Simulation summary

HSEsol+SOC gives the (110) surface of Ta2Co2AlSb in I-42d (10.2 Å film) (remark: doubtful: it includes the strain energy of another functional's geometry) a surface formation energy of 2.75 J/m².
vdW-DF3-opt1 gives TaAu5(100) in C2/m, #12 (6.0 Å thick layer) (remark: doubtful: it includes the strain energy of another functional's geometry) a surface formation energy of 1.22 J/m².
HSE06 gives ScZrTe(001) in P4/nmm, #129 (7.9 Å thick layer) (remark: doubtful: it includes the strain energy of another functional's geometry) a surface formation energy of 1.17 J/m².
EAM (force field) gives PdAuAg4(010) in C2/m, #12 (6.1 Å thick layer) a surface formation energy of 1.09 J/m².
WC gives Cs3H2F(110) in I4/mmm, #139 (9.2 Å thick layer) (remark: doubtful: it includes the strain energy of another functional's geometry) a surface formation energy of 0.10 J/m².
r2SCAN predicts that the (100) surface of CaFeO2Cl in C2/m (9.4 Å film) (remark: not the ground state) has a surface formation energy of 0.75 J/m².
PBEsol predicts that TiCu2Al4(11-20) in R3m, #160 (7.0 Å thick layer) has a surface formation energy of 1.37 J/m².
HISS predicts that Sc2Rh4Pt2B(101) in I4/mmm, #139 (18.4 Å thick layer) (remark: doubtful: it includes the strain energy of another functional's geometry) has a surface formation energy of 2.27 J/m².
PBEsol predicts that Ba3TcO6(010) in C2/m, #12 (12.0 Å thick layer) has a surface formation energy of 0.62 J/m².
r2SCAN+rVV10 gives Rb2MgHF3(100) in Immm, #71 (10.1 Å thick layer) a surface formation energy of 0.50 J/m².
MACE-MPA-0 (machine-learned potential) predicts that Hf2AgCu(110) in P4mm, #99 (14.1 Å thick layer) has a surface formation energy of 1.56 J/m².
r2SCAN predicts that ordered Na0.5Li0.5NbSe2(10-10) in P-3m1, #164 (12.1 Å thick layer) has a surface formation energy of 1.09 J/m².
vdW-DF3-opt2 predicts that Sc2HfPd3Ge3(010) in Amm2, #38 (11.6 Å thick layer) (remark: doubtful: it includes the strain energy of another functional's geometry) has a surface formation energy of 1.88 J/m².
r2SCAN+SOC predicts that CaCuPtGe2(100) in I-4m2, #119 (6.3 Å thick layer) (remark: doubtful: it includes the strain energy of another functional's geometry) has a surface formation energy of 1.08 J/m².
PBEsol predicts that AgBi3O4Br2(110) in Amm2, #38 (3.9 Å thick layer) has a surface formation energy of 0.45 J/m².
r2SCAN predicts that a (11-20)-oriented surface of millerite (nickel(II) sulfide) (9.4 Å thick layer) has a surface formation energy of 0.68 J/m².